Simulation summary

According to HSE06, In<sub>2</sub>Al<sub>2</sub>P<sub>3</sub>Sb in Cm (lattice fixed to that of Ga<sub>2</sub>Al<sub>2</sub>P<sub>3</sub>Sb) has a mean NN distance of 2.379 angstrom and a mean In-site bond distance (CN = 4) of 2.553 angstrom.

According to r2SCAN, InGa<sub>6</sub>As<sub>7</sub> (indium gallium arsenide) in R3m (lattice fixed to that of InGa<sub>6</sub>P<sub>7</sub>) has a mean NN distance of 2.372 angstrom and a mean As-site bond distance (CN = 4) of 2.390 angstrom.

According to PBEsol, the Ta-Ti-Cr-Fe compound Ta<sub>4</sub>TiCrFe<sub>2</sub> in P4/mmm (lattice fixed to that of Ta<sub>4</sub>TiNbFe<sub>2</sub>) has a mean NN distance of 2.692 angstrom and a mean Cr-site bond distance (CN = 14) of 2.854 angstrom.

According to r2SCAN, the In-Ta-Bi compound InTa<sub>3</sub>Bi<sub>5</sub> in P6/mmm (under biaxial strain of -3% in the (10-10) plane, other dimensions fixed) has a mean NN distance of 3.007 angstrom, a minimum first-shell distance around Bi of 2.823 angstrom and a longest Bi–neighbour distance in the first coordination sphere of 3.321 angstrom.